Computed values

Q: What does DFT-HSE06 give for GeSi₅ (C222) ((001) in-plane biaxial strain of +1.5%)?
A: The average electron effective mass is 0.26 m0.

Q: What does DFT-PBEsol give for Au7Cu2 (P-31m)?
A: The softest optical mode frequency at q = 0 (negative if unstable) is 47.23 1/cm.

Q: What does PET-OMat-S (machine-learned potential) give for NiCuAl₄ (P3m1)?
A: The bulk modulus B0 is 106 GPa.

Task: estimate the DFT-r2SCAN result for Mn2FePtPd2 (P4mm) (remark: not the ground state).
Answer: mean density of states in a window of roughly ±0.2 eV centred on EF 0.498 states/eV per atom, degree of spin polarisation around EF -53.58 % and maximum atom-resolved spin moment 4.123 μB

Q: What does DFT-PBEsol give for TiTa2Si2 (P4/mbm)?
A: The mean density of states in a window of roughly ±0.2 eV centred on EF is 0.290 states/eV per atom.

Q: What does DFT-r2SCAN give for Pd₈Ge₂Bi (C2/m)?
A: The E_form is -0.39 eV per atom.

Task: estimate the r²SCAN+D3(BJ) result for Ti2Pt3S4Se6 (P3m1).
Answer: lattice parameter a 3.603 Å, c-axis lattice parameter 27.68 Å, volumetric mass density 6.846 g/cm³, mean distance to the closest neighbouring atom 2.472 Å, minimum distance from Se to its nearest neighbors 2.481 Å and longest Se bond length in the first coordination shell 2.588 Å

Q: What does DFT-PBEsol give for CsMnVF6 (P-31c)?
A: The E_form is -2.68 eV per atom.

Q: What does DFT-r2SCAN give for Ca₃NiVO₆ (R3̄c)?
A: The V/N is 11.7 Å3/atom.

Task: estimate the r²SCAN+D3(BJ) result for C₁₄H₄S₁₂ (P1̄) (+2.4% biaxial strain parallel to (010), zero out-of-plane strain).
Answer: strain-induced change in total energy 2.657 meV/atom and mean in-plane stress σ∥ (positive = tensile) 0.849 GPa

Task: estimate the DFT-HSE06 result for Zr₆GeP₂ (P6̄2m).
Answer: theoretical electronic band gap 0.00 eV

Q: What does r²SCAN+D3(BJ) give for MgCu2F12 (P-4m2) (remark: doubtful)?
A: The E_form is -1.39 eV per atom.

Q: What does DFT-r2SCAN give for IrCoCu₂Al₆ (P3̄m1) (P3̄m1 ordering, 0% unlike pairs)?
A: The E_form is -0.52 eV per atom.

Q: What does DFT-r2SCAN give for Ag₉Pd (P4/m)?
A: The V/N is 17.0 Å3/atom.

Q: What does WC give for YCoZn₄ (F4̄3m)?
A: The V/N is 14.9 Å3/atom.

Q: What does DFT-r2SCAN give for La₂NiO₄ (I4/mmm)?
A: The E_form is -2.97 eV per atom.